{"compound": "TiGeO₄", "space_group": "No. 119", "system": "-1.2% biaxial strain in the (110) plane", "method": "optB88-vdW", "E_strained − E_unstrained [meV atom⁻¹]": 2.460, "avg. in-plane stress (+ = tension) [GPa]": -2.930}
{"compound": "HfSiO₄", "space_group": "No. 141", "system": "+2% biaxial strain in the (100) plane", "method": "r²SCAN+SOC", "E_strained − E_unstrained [meV atom⁻¹]": 14.53, "avg. in-plane stress (+ = tension) [GPa]": 10.38}